formula & symmetry & case & functional & calculated bandgap energy [eV] & observed \\
\hline
GaGdO$_3$ & C2/m, #12 & - & DFT-HSE06 & 4.70 & - \\
PdCa$_2$H$_4$ & I4/mmm, #139 & - & DFT-HSE06 & 0.63 & - \\
SiC & P3m1 & +1.5% uniaxial strain along [11-20] & HISS & 3.00 & unstrained SiC (4H, P63mc): band gap = 3.28 eV \\
AlTeS & Cmcm, #63 & 4.5 GPa & DFT (LDA) & 0.00 & - \\
WN$_2$ & P$\bar{6}$m2, #187 & (10$\bar{1}$0) in-plane biaxial strain of -2.4% & DFT-HSE06 & 1.51 & - \\
PtRhLu & Imma, #74 & - & DFT-HSE06 & 0.00 & - \\
SnZrYC & P$\bar{6}$m2, #187 & - & DFT-r2SCAN & 0.00 & - \\
Zn$_4$CdSe$_4$Te & Imm2, #44 & - & DFT-PBEsol & 0.62 & - \\
Mg2Sb2Se3SI2 & Cm & - & DFT-HSE06 & 1.93 & - \\
NaAuBaTe2 & P2/c & - & DFT-HSE06 & 2.52 & - \\
ZrHfO$_4$ & I4$_1$/a, #88 & - & HSEsol+SOC & 5.91 & - \\
Mg$_4$K$_2$Cs$_2$SbAs$_3$ & I4mm, #107 & - & evGW0@PBEsol & 1.65 & - \\
VTi2SiC4 & P3m1 & on the lattice of TaTi2SiC4 & DFT-HSE06 & 0.00 & - \\
MoVSi$_4$ & C2/m, #12 & - & DFT-HSE06 & 0.00 & - \\
TiCu2 & Fd-3m & - & SOGGA11 & 0.00 & - \\
Ag$_2$S$_3$ & Fdd2, #43 & - & DFT-HSE06 & 0.00 & - \\
Ga$_2$In$_5$N$_3$As$_4$ & R3m, #160 & - & DFT-PBEsol & 0.00 & - \\
Ag2Pd2Ni & P2/m & - & PBEsol+DMFT & 0.00 & - \\
Cd$_2$BeSTe$_2$ & Cm, #8 & - & DFT-PBEsol & 1.01 & - \\
Ge$_{2}$Mn$_{2}$Pr & I4/mmm & - & DFT-HSE06 & 0.00 & - \\
YLu$_5$O$_9$ & P3m1, #156 & - & DD-r2SCANH & 6.67 & - \\
Al5PSb4 & I-4 & on the lattice of Ga5PSb4 & DFT-HSE06 & 1.75 & - \\
BaPAs & P2$_1$/m, #11 & - & DFT-HSE06 & 0.00 & - \\
Sn$_3$FeRe$_2$ & Cmmm, #65 & - & HSE12s & 0.00 & - \\